DFT results

Q: What does r²SCAN give for PbCdSeTe in P3m1, No. 156?
A: The lowest optical phonon at the zone centre (negative if imaginary) is 19.91 cm⁻¹.

Q: What does GGA-PBE give for NbAl5 in P6322 (-0.8% uniaxial strain along [0001]) (remark: doubtful: the average over energy may be far from the value at the Fermi level itself, and can even change the other way)?
A: The density of states within about 0.4 eV of the Fermi level is 0.501 states/eV per atom.